First-principles data

| Compound | Symmetry | Case | Functional | Result |
|---|---|---|---|---|
| Mo2Se5 | R-3m | - | r²SCAN+rVV10 | heat of formation -0.45 eV/atom |
| RuPd₁₅Be₁₆ | Fm3̄m, cubic | - | r2SCAN | heat of formation -0.58 eV/atom |
| Ca₂Ru₃O₈(311̄) slab | C2/m, monoclinic | - | r2SCAN | surface formation energy 1.11 J/m2 |
| PbCuO₂ | Imma, orthorhombic | - | r2SCAN | largest site-resolved magnetic moment 0.55 μ_B; net magnetization 0.00 T; energy gain of the FM state over the most stable alternative spin configuration -79 meV per magnetic atom |
| InSnSiSb | Pc, monoclinic | - | r²SCAN+rVV10 | volumetric mass density 5.10 g/cm^3; total DOS at the Fermi energy 0.01 per eV per atom |
| Mn₂Au₂O₅ | P1̄, triclinic | - | r²SCAN+U | net magnetic moment μ 0.00 μB per atom |
| CoNi₂Ge₂ | Pmma, orthorhombic | - | r2SCAN | volumetric mass density 8.66 g/cm^3; E_compound − E_competing phases 16 meV atom⁻¹; cohesive energy (E_coh) 4.55 eV/atom; total DOS at the Fermi energy 0.51 per eV per atom |
| SnGeTe₃ | P3̄1m, trigonal | - | rev-vdW-DF2 | net magnetic moment μ 0.00 μB per atom |
| PtOF₂ | Pbcn, orthorhombic | - | r²SCAN+rVV10 | volumetric mass density 8.50 g/cm^3; E_compound − E_competing phases 40 meV atom⁻¹; cohesive energy (E_coh) 3.81 eV/atom |
| YZrO₂N | P3̄m1, trigonal | - | HSE06 | calculated minimum vertical gap between the valence and conduction bands 3.25 eV; calculated band gap in the presence of spin-orbit coupling 3.25 eV |
| SrSi₈ | P3̄m1, trigonal | - | r2SCAN | calculated electronic band gap 0.00 eV |
| Li₂CuVO₄ | Pmn2₁, orthorhombic | element: Li | r²SCAN+U | calculated energy gap Eg of the framework with all Li atoms removed 0.51 eV |